Computed values

Q: What does HSE06 give for interstitial C near the SiO₂/4H-SiC interfaces on both polar faces (model 3) (0.6 Å into the amorphous SiO2 from interface 2, the C face, (000-1), of 4H-SiC against SiO2, bonded to 1 C + 1 O at charge +2, bonded to 1 C + 1 H + 2 Si at charge -2) (remark: one site in one model; includes a wider rearrangement of the stack; the defect moves or rebonds away from this site; not converged with the cell's size; this method missed its lab check)?
A: The Et − Ev (+2/+1), 4H-SiC is 0.27 eV, the +2/+1 charge-transition level with respect to the 4H-SiC CBM, positive below it is 2.86 eV, the Et − Ev (+2/+1), a-SiO₂ is 2.89 eV, the thermodynamic transition level (+2/+1), energy below the conduction band minimum of amorphous SiO₂ is 4.58 eV, the Et − Ev (+1/0), 4H-SiC is 0.86 eV and the +1/0 charge-transition level with respect to the 4H-SiC CBM, positive below it is 2.28 eV.